Simulation summary

formula  symmetry  system  functional  remark  result
AuAl2  Fm-3m, No. 225  gold on the aluminum site (Au_Al)  r²SCAN + dilute-defect thermodynamics  not checked against measurements  E_f^eff (300 °C, stoichiometric) 1.41 eV; effective formation energy at 300 °C with 0.2 at.% excess Al 2.82 eV; effective formation energy at 300 °C with 0.2 at.% excess Au 0.00 eV
Al2Y  Fd-3m  Al vacancy  PBEsol + dilute-defect thermodynamics  the same calculation in r2SCAN missed its lab check on diffusion in compounds  E_f^eff (300 °C, stoichiometric) 1.65 eV; effective formation energy at 300 °C with 0.2 at.% excess Al 2.22 eV; effective formation energy at 300 °C with 0.2 at.% excess Y 1.08 eV
PdAl  P213  interstitial Pd, in an open site, not as a dumbbell, lowest such form found  r²SCAN + dilute-defect thermodynamics  not checked against measurements  E_f^eff (300 °C, stoichiometric) 3.42 eV; effective formation energy at 300 °C with 0.2 at.% excess Al 4.20 eV; effective formation energy at 300 °C with 0.2 at.% excess Pd 2.63 eV
RuAl  Pm-3m, No. 221  ruthenium on the aluminum site (Ru_Al)  r²SCAN + dilute-defect thermodynamics  not checked against measurements; uses lower magnetic states in which it wasn't relaxed  E_f^eff (300 °C, stoichiometric) 0.96 eV; effective formation energy at 300 °C with 0.2 at.% excess Al 1.92 eV; effective formation energy at 300 °C with 0.2 at.% excess Ru 0.00 eV
Al3Ti  I4/mmm  Ti on Al's site paired with interstitial Al, lowest such form found, D022 structure  r²SCAN + dilute-defect thermodynamics  not checked against measurements; uses lower magnetic states in which it wasn't relaxed  E_f^eff (300 °C, stoichiometric) 4.16 eV; effective formation energy at 300 °C with 0.2 at.% excess Al 5.16 eV; effective formation energy at 300 °C with 0.2 at.% excess Ti 3.15 eV
LaSi2  I4_1/amd, No. 141  silicon monovacancy (V_Si)  RPBE + dilute-defect thermodynamics  the same calculation in r2SCAN missed its lab check on diffusion in compounds  E_f^eff (300 °C, stoichiometric) 0.72 eV; effective formation energy at 300 °C with 0.2 at.% excess La 0.00 eV; effective formation energy at 300 °C with 0.2 at.% excess Si 1.11 eV
Ru2Si  Pnma, No. 62  antisite–interstitial pair (Ru_Si + Si_i), minimum-energy arrangement from the configurations searched  r²SCAN + dilute-defect thermodynamics  not checked against measurements  E_f^eff (300 °C, stoichiometric) 3.54 eV; effective formation energy at 300 °C with 0.2 at.% excess Ru 3.19 eV; effective formation energy at 300 °C with 0.2 at.% excess Si 3.90 eV
Al8Mo3  C2/m, No. 12  molybdenum on the aluminum site (Mo_Al), Wyckoff multiplicity 4, site symmetry m, lowest such form found, β = 101°  RPBE + dilute-defect thermodynamics  not checked against measurements  E_f^eff (300 °C, stoichiometric) 1.58 eV; effective formation energy at 300 °C with 0.2 at.% excess Al 3.46 eV; effective formation energy at 300 °C with 0.2 at.% excess Mo -0.01 eV
RhSi  Pnma  interstitial Si, in an open site, not as a dumbbell, lowest such form found  RPBE + dilute-defect thermodynamics  not checked against measurements  E_f^eff (300 °C, stoichiometric) 2.78 eV; effective formation energy at 300 °C with 0.2 at.% excess Rh 4.28 eV; effective formation energy at 300 °C with 0.2 at.% excess Si 1.44 eV
Mo5Si3  I4/mcm  Mo on Si's site, site of multiplicity 8 and symmetry m.2m  PBEsol + dilute-defect thermodynamics  not checked against measurements  E_f^eff (300 °C, stoichiometric) 1.33 eV; effective formation energy at 300 °C with 0.2 at.% excess Mo 0.00 eV; effective formation energy at 300 °C with 0.2 at.% excess Si 2.70 eV
Pt2Al3  P-3m1, No. 164  aluminum monovacancy (V_Al), site symmetry -3m., multiplicity 1  RPBE + dilute-defect thermodynamics  the same calculation in r2SCAN missed its lab check on diffusion in compounds  E_f^eff (300 °C, stoichiometric) 1.46 eV; effective formation energy at 300 °C with 0.2 at.% excess Al 2.11 eV; effective formation energy at 300 °C with 0.2 at.% excess Pt 0.55 eV
Al3Nb  I4/mmm, No. 139  native niobium interstitial (Nb_i), D0_22 phase, most stable open-site configuration found, dumbbells excluded  r²SCAN + dilute-defect thermodynamics  not checked against measurements  E_f^eff (300 °C, stoichiometric) 7.31 eV; effective formation energy at 300 °C with 0.2 at.% excess Al 9.18 eV; effective formation energy at 300 °C with 0.2 at.% excess Nb 5.91 eV
CaSi2  R-3m, No. 166  native silicon interstitial (Si_i), in an interstitial hole (non-split), lowest formation energy among the sites found  r²SCAN + dilute-defect thermodynamics  not checked against measurements  E_f^eff (300 °C, stoichiometric) 2.43 eV; effective formation energy at 300 °C with 0.2 at.% excess Ca 3.41 eV; effective formation energy at 300 °C with 0.2 at.% excess Si 1.93 eV
Pd2Si  P-62m, No. 189  palladium monovacancy (V_Pd), 3-fold Wyckoff position with m2m site symmetry, lowest form of this kind found  PBEsol + dilute-defect thermodynamics  the same calculation in r2SCAN missed its lab check on diffusion in compounds; the crystal distorts easily, so it may depend on the cell  E_f^eff (300 °C, stoichiometric) 1.11 eV; effective formation energy at 300 °C with 0.2 at.% excess Pd 1.70 eV; effective formation energy at 300 °C with 0.2 at.% excess Si 0.71 eV
Al2Sc  Fd-3m, No. 227  native aluminum interstitial (Al_i), near-⟨1-11⟩ Al-Sc split interstitial on the Sc site  RPBE + dilute-defect thermodynamics  not checked against measurements  E_f^eff (300 °C, stoichiometric) 3.58 eV; effective formation energy at 300 °C with 0.2 at.% excess Al 3.13 eV; effective formation energy at 300 °C with 0.2 at.% excess Sc 4.04 eV
Rh2Si  Pnma, No. 62  native silicon interstitial (Si_i), Si-Rh dumbbell on Rh site, lowest-energy form found  PBEsol + dilute-defect thermodynamics  not checked against measurements  E_f^eff (300 °C, stoichiometric) 4.03 eV; effective formation energy at 300 °C with 0.2 at.% excess Rh 5.06 eV; effective formation energy at 300 °C with 0.2 at.% excess Si 2.28 eV